{"formula": "tetragonal Fe4Ag5", "sg": "I4/mmm", "xc": "LDA", "remark": "doubtful: it includes the strain energy of another functional's geometry", "formation energy [eV per atom]": 0.4}
{"formula": "cubic TaNi2", "sg": "Fd-3m", "xc": "SevenNet-l3i5 (machine-learned potential)", "formation energy [eV per atom]": -0.3}
{"formula": "tetragonal HfTa2CN2", "sg": "I4mm", "xc": "optPBE-vdW", "formation energy [eV per atom]": -1.2}
{"formula": "trigonal NaKSeS", "sg": "P3m1", "xc": "MS2", "formation energy [eV per atom]": -0.9}
{"formula": "rhombohedral Y2Al2Se", "sg": "R-3m", "xc": "HSE06", "remark": "doubtful: it includes the strain energy of another functional's geometry", "formation energy [eV per atom]": -1.1}
{"formula": "hexagonal OsB2 (osmium diboride)", "sg": "P6_3/mmc", "xc": "PBEsol", "formation energy [eV per atom]": -0.2}
{"formula": "LiAgAl2Te3Se", "sg": "Cm", "xc": "PBEsol", "formation energy [eV per atom]": -0.5}
{"formula": "MgAu3B", "sg": "Amm2", "xc": "r2SCAN", "formation energy [eV per atom]": 0.1}